1. orthorhombic Mo₆NbTi (space group No. 38): GGA-PBEsol (remark: without LO-TO splitting) ω_max(Γ) 295 cm-1
2. monoclinic magnesium metasilicate (space group No. 12), ε_biax = +2.4% in the (001) plane: HSE06 theoretical E_g (direct) 6.434 eV [lab value: unstrained MgSiO3 (enstatite, Pbca): band gap 8.8 eV (300 K, normal-incidence specular reflectance)]